DFT results

Task: estimate the r²SCAN result for Sc at infinite dilution in hexagonal tantalum disilicide.
Answer: heat of solution of Sc -1.10 eV, heat of solution of Sc at saturation 0.64 eV and change of volume by one atom of Sc 4.0 Å³

Task: estimate the r²SCAN result for Sc at infinite dilution in cubic Al1 C4 Ti3 (Pm-3m).
Answer: heat of solution of Sc -2.08 eV, heat of solution of Sc at saturation 0.20 eV and change of volume by one atom of Sc 5.2 Å³

Q: What does r²SCAN give for Sc at infinite dilution in trigonal Hf6 N1 (P-31m)?
A: The heat of solution of Sc is 0.10 eV, the heat of solution of Sc at saturation is 0.32 eV and the change of volume by one atom of Sc is 1.0 Å³.

Task: estimate the r²SCAN result for a dilute Sc solute in Hf3C2N (P-3m1).
Answer: heat of solution of Sc -2.36 eV, heat of solution of Sc at saturation 0.35 eV and change of volume by one atom of Sc -0.3 Å³